{"formula": "Bi5SbSe9", "case": "two-dimensional crystal", "xc": "optB88-vdW", "remark": "doubtful: the cell and its end members may not have kept one structure", "energy of mixing from Bi2Se3 and Sb2Se3 as such sheets [meV/atom]": -0.866}
{"formula": "Bi2Sb4Se9", "case": "two-dimensional crystal", "xc": "GGA-PBEsol", "remark": "doubtful: the cell and its end members may not have kept one structure", "energy of mixing from Bi2Se3 and Sb2Se3 as such sheets [meV/atom]": -1.327}